First-principles data

r²SCAN gives LiNiZn2 (space group Fm-3m) a phonon-limited resistivity at 300 K along the best direction in r2SCAN of 5.31 μΩ cm, a ratio of the highest to the lowest resistivity by direction in r2SCAN of 1, a phonon-limited resistivity at 77 K by Ziman's formula in r2SCAN of 0.85 μΩ cm, a rise of the phonon-limited resistivity with temperature at 300 K in r2SCAN of 0.37 % per K, a Drude lifetime of the electrons at 300 K in r2SCAN of 15.0 fs and a plasma energy in r2SCAN of 7.84 eV.

r²SCAN predicts that Mg2Ir3Al2 (space group I4/mmm) has a phonon-limited resistivity at 300 K along the best direction in r2SCAN of 2.58 μΩ cm, a ratio of the highest to the lowest resistivity by direction in r2SCAN of 1.58, a phonon-limited resistivity at 77 K by Ziman's formula in r2SCAN of 0.38 μΩ cm, a rise of the phonon-limited resistivity with temperature at 300 K in r2SCAN of 0.39 % per K, a Drude lifetime of the electrons at 300 K of 63.8 fs and a plasma energy in r2SCAN of 5.11 eV.

r²SCAN predicts that Ti2TlC (space group P63/mmc) has a phonon-limited resistivity at 300 K along the best direction in r2SCAN of 8.95 μΩ cm, a ratio of the highest to the lowest resistivity by direction in r2SCAN of 5.23, a phonon-limited resistivity at 77 K by Ziman's formula in r2SCAN of 1.22 μΩ cm, a rise of the phonon-limited resistivity with temperature at 300 K in r2SCAN of 0.42 % per K, a Drude lifetime of the electrons at 300 K of 31.2 fs and a plasma energy in r2SCAN of 3.58 eV.

r²SCAN gives Be2CuIr (space group P4/mmm) a phonon-limited resistivity at 300 K along the best direction in r2SCAN of 6.24 μΩ cm, a ratio of the highest to the lowest resistivity by direction in r2SCAN of 1.33, a phonon-limited resistivity at 77 K by Ziman's formula in r2SCAN of 0.83 μΩ cm, a rise of the phonon-limited resistivity with temperature at 300 K of 0.42 % per K, a Drude lifetime of the electrons at 300 K in r2SCAN of 17.5 fs and a plasma energy in r2SCAN of 6.42 eV.

r²SCAN gives Li5Sb (space group P6/mmm) a phonon-limited resistivity at 300 K along the best direction in r2SCAN of 22.07 μΩ cm.

r²SCAN predicts that As2Ga2Y3 (space group R-3m) has a phonon-limited resistivity at 300 K along the best direction in r2SCAN of 33.37 μΩ cm, a ratio of the highest to the lowest resistivity by direction in r2SCAN of 1.33, a phonon-limited resistivity at 77 K by Ziman's formula in r2SCAN of 5.90 μΩ cm, a rise of the phonon-limited resistivity with temperature at 300 K in r2SCAN of 0.36 % per K, a Drude lifetime of the electrons at 300 K of 14.6 fs and a plasma energy in r2SCAN of 3.03 eV.

r²SCAN gives Au5Ba (space group P6/mmm) a phonon-limited resistivity at 300 K along the best direction in r2SCAN of 16.14 μΩ cm, a ratio of the highest to the lowest resistivity by direction in r2SCAN of 2.7, a phonon-limited resistivity at 77 K by Ziman's formula in r2SCAN of 6.53 μΩ cm, a rise of the phonon-limited resistivity with temperature at 300 K in r2SCAN of 0.338 % per K, a Drude lifetime of the electrons at 300 K in r2SCAN of 5.5 fs and a plasma energy in r2SCAN of 5.65 eV.